Simulation summary

We ran LAK on r2SCAN geometries on an O atom (bonded to 2 In and 1 Ga; 3.17 Å from the defect) at an O vacancy holding one H (charge +1; as H on metal; the missing O was bonded to 1 In, 2 Ga and 1 Zn; nearest metals Ga at 1.9 Å, Ga at 2.2 Å, In at 2.3 Å, Zn at 2.5 Å and Ga at 3.0 Å) in a-InGaZnO4 at a low density of 4.75 g/cm³ (remark: such values missed their lab check; a learned potential made the glass) and found that its ¹⁷O C_Q is 5.79 MHz.